[HISS] Se vacancy with added H near the interface of amorphous HfO2 on monolayer WSe2, 1.6 Å into the monolayer WSe2 from interface 1 (remark: one site in one model; the same calculation in HSE06 missed its lab check): thermodynamic charge transition level ε(0/-1) relative to the valence band maximum of monolayer WSe2 = 1.17 eV, thermodynamic charge transition level ε(-1/-2) relative to the valence band maximum of monolayer WSe2 = 1.65 eV